Computed values

Tl₃ClBr₂ (space group P-6m2), [0001]–[1-100] shear strain: +3.38%
functional: MACE-MPA-0 (machine-learned potential)
energy difference ΔE with respect to the unstrained lattice: 1.200 meV per atom
shear component of the stress tensor: 0.296 GPa

GeSnO3 (space group Amm2), at 7.5 GPa
functional: GGA-PBE
average volume per atom: 13.0 Å³/atom